First-principles data

With r2SCAN+rVV10, we obtain for CsAsSe6 in No. 31 an average volume per atom of 33.5 Å3/atom.
Calculations on K2Ni2O3 in No. 199 with r2SCAN+U yield an average volume per atom of 19.4 Å3/atom.
With r2SCAN+rVV10, we obtain for Cs3KAu2Br2 in P4/mmm an average volume per atom of 35.8 Å3/atom.
With r2SCAN+rVV10, we obtain for Cu3Te4 in No. 164 an average volume per atom of 24.6 Å3/atom.
Calculations on PtTl in P6/mmm with r2SCAN-L yield an average volume per atom of 22.6 Å3/atom.
Calculations on In32Sn7TeS32 in No. 146 with HSEsol yield an average volume per atom of 26.4 Å3/atom.
Calculations on Cs2LaSmS4 in Pmma with r2SCAN yield an average volume per atom of 31.6 Å3/atom.
With r2SCAN, we obtain for Lu3Au3Sb4 in No. 160 an average volume per atom of 25.6 Å3/atom.
Calculations on ordered Mg0.8Cd0.2S in No. 87 with r2SCAN yield an average volume per atom of 18.2 Å3/atom.
Calculations on Pd4AgZnI in No. 123 with r2SCAN yield an average volume per atom of 18.0 Å3/atom.
With r2SCAN, we obtain for MgZnSn2As4 in No. 82 an average volume per atom of 26.5 Å3/atom.
Calculations on Sr3Sc2N4 in No. 52 with r2SCAN yield an average volume per atom of 18.3 Å3/atom.